DFT results

We ran MS1 on a Rh substitutional on Co in SrIrCoSi₂ (space group I4̄m2) (1/5 substitution) and found that its density of states N(E) averaged over approximately EF ± 0.4 eV is 0.306 states/eV per atom.
In experiments on MoGe2 (I4/mmm), a = 3.313, c = 8.195 Å (β, X-ray diffraction). We ran r²SCAN on tetragonal MoGe₂ and found that its lattice parameter along the a axis is 3.319 Å and its length of lattice vector c is 8.193 Å.
When neutral Kr in an interstitial position in La₂Pd₆BSn (space group C2/m) (30-atom simulation cell, with respect to the elemental phases) is calculated with r²SCAN, the E_form is 4.09 eV.
When the (010) facet of YWN₃ (space group C2/m) (3.6 Å thin film) is calculated with PBEsol, the VBM depth below vacuum is 5.17 eV.
When the (001) surface of MgSc3In (space group Cmcm) (9.3 Å film) is calculated with r²SCAN, the density of states N(E) averaged over approximately EF ± 0.2 eV is 1.155 states/eV per atom.
When Ti7Nb3 (space group C2/m) is calculated with r²SCAN, the density of states N(E) averaged over approximately EF ± 0.2 eV is 1.484 states/eV per atom.
When the (001) surface of Pb2STe (space group C2/m) (14.3 Å film) is calculated with HSE06, the electron affinity (EA) is 3.34 eV.
We ran rev-vdW-DF2 on a neutral vacancy on the C sublattice (site 3 of 4) in Ta₆MoC₇ (space group C2/m) (42-atom supercell) and found that its density of states N(E) averaged over approximately EF ± 0.4 eV is 0.339 states/eV per atom.
When the (112̄0) facet of Ba₂PtSi (space group R3m) (8.6 Å thin film) is calculated with BEEF-vdW, the density of states N(E) averaged over approximately EF ± 0.2 eV is 1.044 states/eV per atom.
We ran PBEsol on an As substitutional on S (next to 1 Re and 2 W) in a sheet of TaWReS₆ (1/30 substitution) and found that its E_vac − EF is 5.71 eV.
When the (110) surface of TaRuCoGa (space group F-43m) (4.3 Å film) is calculated with HSE06, the magnetic moment is 0.16 μB per atom.
When a neutral vacancy on the B sublattice (site 1 of 3) in Mo₂Ir₃B₅ (space group Imm2) (50-atom supercell) is calculated with r2SCAN+SOC, the density of states N(E) averaged over approximately EF ± 0.4 eV is 0.361 states/eV per atom.
We ran HSE06 on Ta₂PtCoCu₂Al₂ (space group P4̄m2) and found that its calculated Eg is 0.00 eV.
We ran optB88-vdW on neutral antisite Ag on the Cu sublattice in Ag₂Cu (space group P4/mmm) (24-atom supercell) and found that its density of states N(E) averaged over approximately EF ± 0.4 eV is 0.263 states/eV per atom.
We ran r²SCAN on the (100) surface of RbAgI2 (space group I-4m2) (4.5 Å film) and found that its surface energy is 0.16 J/m^2.
When the (010) facet of Ba₂RuO₂Se₂ (space group C2/m) (8.0 Å thin film) is calculated with r²SCAN, the magnetic moment is 0.29 μB per atom.
When neutral antisite Zn on the Te sublattice in ZnTe (space group P3̄m1) (Zn-rich environment, 36 atoms per supercell) is calculated with HSE06+D3(BJ) (remark: doubtful: it includes the strain energy of another functional's geometry), the E_form is 3.29 eV.
We ran r²SCAN on a Zr substitutional on Ta in TaW₇ (space group P4̄m2) (1/4 substitution) and found that its lattice parameter along the a axis is 5.086 Å, its length of lattice vector c is 5.087 Å, its average of the 14 shortest interatomic distances from the doping site is 2.973 Å and its ΔV/V (per-atom volumes) is 0.517 %.
When the (112̄0) facet of ZrFeSb (space group P6₃mc) (8.6 Å thin film) is calculated with PBEsol (remark: doubtful: the cells may be in different spin or electronic states, so their differences needn't come from the stated change), the magnetic moment is 0.16 μB per atom.
When a 2D sheet of HfZr₂S₃Se₃ (space group R3) (1 ML) is calculated with HISS+SOC, the calculated Eg is 1.68 eV.
When Se substituting for S (site 4 of 7) in Hf3ZrS7Te (space group P3m1) (1 in 28) is calculated with rVV10, the substitution energy is 0.63 eV.
We ran PBEsol+DMFT on Nb substituting for W (next to 6 Te) in W2STe3 (space group P-3m1) (25% Nb) and found that its maximum long-time d-shell magnetic moment in the paramagnetic phase is 0.293 Bohr magnetons and its largest instantaneous d-electron local moment is 1.757 Bohr magnetons.
When the (11-20) surface of V4ZnAlC2 (space group P-6m2) (7.2 Å film) is calculated with BEEF-vdW, the E_vac − EF is 3.96 eV.
When a Hg substitutional on Al in Y₃AlC (space group Pm3̄m) (1/8 substitution) is calculated with SCAN+rVV10 (remark: doubtful: it includes the strain energy of another functional's geometry), the substitution energy is -0.31 eV.